DFT results

| compound | space group | system | theory | remark | result |
|---|---|---|---|---|---|
| ZrTiPt2Si4 | Amm2 | 1 + 1 superlattice | LDA | - | average DOS within approximately ±0.4 eV of the Fermi level 0.326 states/eV per atom |
| Sn3InAlSr2 | C2/m, monoclinic | 2 + 2 superlattice | PBEsol | - | average DOS within approximately ±0.4 eV of the Fermi level 0.405 states/eV per atom |
| HfTiBr3Cl3 | P31m | 1 + 1 superlattice | LDA | doubtful: the k-mesh, or the interpolation on it, may be too coarse | magnetic moment 0.07 μ_B/atom |
| Cd2C3 | C2/m, monoclinic | - | M11-L | - | absorption edge at α = 10 μm⁻¹ 2.639 eV; R(589 nm) 24.07 %; n at 589 nm 2.918; optical extinction coefficient at a wavelength of 589 nm 0.144; n at 193 nm 1.893; optical extinction coefficient at a wavelength of 193 nm 1.164 |